Calculated properties

## thermal ALD of rhodium films on the Rh(111) substrate by sequential exposures to [Rh(acac)3] and H2O2, doses: 10 Pa for 2 s then 100 Pa for 10 s, with 5 s purges, acac: acetylacetonate
a mean-field microkinetic model on optB88-vdW//rev-vdW-DF2 (worse than guessing on published processes) results
remark: this model missed its lab check; the model has no sink for the precursor's carbon, so any that stays limits growth
bottom of the ALD process temperature window, scan of 50–400 °C: 175 °C

## thermal ALD of Ru on Ru(0001) from Ru(acac)2(CO)2, then H2O, doses: 10 Pa for 2 s then 100 Pa for 10 s, with 5 s purges, acac: acetylacetonate
a mean-field microkinetic model on rev-vdW-DF2 (worse than guessing on published processes) results
remark: this model missed its lab check; the model has no sink for the precursor's carbon, so any that stays limits growth; rests on which adsorbates are assumed to crowd each other; the precursor may go on decomposing, so the real window may end far lower; the film may be impure
bottom of the ALD process temperature window, scan of 50–400 °C: 300 °C

## thermal AB-cycle ALD of MoSi2 (A = MoCl4, B = SiH3CH3) on Si-terminated tetragonal MoSi2(112), doses: 10 Pa for 2 s then 100 Pa for 10 s, with 5 s purges
a mean-field microkinetic model on r²SCAN+rVV10//rev-vdW-DF2 (worse than guessing on published processes) results
remark: this model missed its lab check; some by-products' volatility is assumed; saturation is unsure, as dense layers rebuild the surface; a dose's limit may be the assumed depth at some temperatures
bottom of the ALD process temperature window, scan of 50–400 °C: 375 °C
T_max of the ALD window (temperature scan from 50 to 400 °C): 375 °C

## thermal ALD of Mo on Mo(110) using bis(ethylbenzene)molybdenum followed by N2O, doses: 10 Pa for 2 s then 100 Pa for 10 s, with 5 s purges, PhEt: ethylbenzene
a mean-field microkinetic model on rev-vdW-DF2 (worse than guessing on published processes) results
remark: this model missed its lab check; the model has no sink for the precursor's carbon, so any that stays limits growth; saturation is unsure, as dense layers rebuild the surface; rests on which adsorbates are assumed to crowd each other; the precursor may go on decomposing, so the real window may end far lower; the film may be impure
bottom of the ALD process temperature window, scan of 50–400 °C: 375 °C